Calculated properties

[HSE06 hybrid DFT] Ti₂Ru₄SnGe [I4₁/amd]: calculated direct band gap = 0.72 eV, calculated band gap with SOC = 0.71 eV
[r2SCAN meta-GGA] Hf₅Ta₂TlPbB₁₀ [P3m1]: volume = 12.6 Å³/atom
[HSE06+D3] ScSBr [R3m]: volume = 24.0 Å³/atom
[r2SCAN meta-GGA] Nd2CuInS5 [Pnma], (101) surface: E_surf = 0.70 J/m^2
[r2SCAN meta-GGA] Sc₈RuPd₅Cu₂ [P4/nmm]: bulk modulus K = 115 GPa
[the study of a defect (r2SCAN, against HSE06's band edges)] TiSnO4 [Cmmm], O vacancy: E_f(V_O) at E_F = E_VBM + E_g/2 in the O-poor limit = -0.49 eV
[r2SCAN meta-GGA] chalcopyrite ZnSnAs2 [I-42d]: bulk modulus K = 62 GPa
[r2SCAN+U] NaCaScWO₆ [P2₁]: G = 88 GPa, tensile modulus = 219 GPa
[r2SCAN+rVV10] Cd₃I₅ [P3m1]: volume = 36.1 Å³/atom
[r2SCAN+rVV10] HgBeTe₂ [P-42c], (102) surface plane: E_surf = 0.37 J/m^2
[r2SCAN meta-GGA] In₂Ti₄N₅ [R-3m]: volume = 12.2 Å³/atom
[r2SCAN meta-GGA] MgSnI₄ [P-3m1], neutral Sn vacancy (V_Sn), tin chemical potential at its upper limit: energy of formation = 1.53 eV